Simulation summary

VZnF₆ (space group No. 149) was studied in DFT (PBEsol), where its elastic constant C13 equals 42.48 GPa, its elastic constant C33 equals 122.8 GPa, its elastic constant C44 equals 22.72 GPa, its largest spin moment on one atom equals 0.832 μB, its Poisson's ratio (Hill average) equals 0.336 and its longitudinal speed of sound in a polycrystal equals 4.586 km/s.
Within DFT (PBEsol), InAg₂Ti (space group No. 99) is found to have an elastic constant C13 of 101.9 GPa, an elastic constant C33 of 131.5 GPa, an elastic constant C44 of 59.07 GPa, a Drude plasma energy (mean over directions) of 4.346 eV, a Drude plasma energy (in the basal plane) of 4.507 eV and a Drude plasma energy (along c) of 4.005 eV.